TASK predicts that an O vacancy with added OH near the interface of nitrided SiO2 on the polar faces of 4H-SiC (0.9 Å into the amorphous SiO2 from interface 1, the Si face, (0001), of 4H-SiC against nitrided SiO2) (remark: one site in one model; a lower structure may be missing; the same calculation in HSE06 missed its lab check) has an E(+1/-1) − EV in terms of the 4H-SiC valence band edge of 2.66 eV.